{"formula": "ZrOTe", "sg": "P4/nmm, #129", "xc": "r2SCAN+rVV10", "calculated isolated monolayer bandgap [eV]": 0.98}